First-principles data

Calculations on BaSbP2 (space group C2/m, monoclinic) with WC (remark: doubtful: it includes the strain energy of another functional's geometry) yield a formation energy of -0.60 eV/atom. Calculations on Mo4BiY3N12 (space group C2, monoclinic) with WC (remark: doubtful: it includes the strain energy of another functional's geometry) yield a formation energy of -0.74 eV/atom.